compound  space group  case  theory  volume [Å³/atom]
rhombohedral RuPd  R-3m  superlattice with a 1 + 1 repeat  PET-OMAD-S (machine-learned potential)  13.9